Calculated properties

Compound & System & Method & Remark & Mean energy of the lowest Ti d resonance in the majority spin channel of the conduction band relative to the VBM [eV] & Lower edge of the lowest majority-spin Ti d band in the conduction band relative to the VBM [eV] & top of the lowest majority-spin Ti d level in the conduction band above the valence band edge [eV] & Occupancy of the lowest majority-spin Ti d resonance in the conduction band [%] & Percentage of the lowest majority-spin Ti d level in the conduction band residing on Ti [%] \\
\hline
α-Ga$_2$O$_3$ (R-3c) with Ti/(Ti+Ga) = 3.12% (1.3×10²¹ cm⁻³) & q = 0 dopants in a periodic supercell, undoped-host r2SCAN lattice parameters, 1 site symmetry, scalar-relativistic & HSE06 on r2SCAN geometries & not checked against measurements; another form is close in energy, and other methods may prefer it & 6.44 & 6.38 & 6.50 & 0.0 & 81 \\